DFT results

crystal	case	method	remark	¹⁷O quadrupole coupling constant (C_Q) [MHz]	quadrupole asymmetry parameter η
amorphous mixed oxide of indium, gallium and zinc in the atomic proportions 3:1:1	O atom (bonded to 2 In and 1 Ga; 2.74 Å from the defect) at interstitial H (charge -1; as H on metal; nearest metals In at 1.7 Å, Ga at 2.4 Å, Ga at 2.9 Å, In at 2.9 Å and In at 3.2 Å)	r2SCAN	such values missed their lab check; a learned potential made the glass; usually not the lowest form at this charge	-3.28	0.84